First-principles data

Σ11 (113) symmetric tilt grain boundary about the [1-10] axis in fluorite CoSi2, with Cl substituting for Si, 1.07 solute atoms per nm² by PBEsol (remark: not checked against measurements) => ΔE_seg, most stable site, referenced to the like site in bulk CoSi2 (negative for binding) -0.91 eV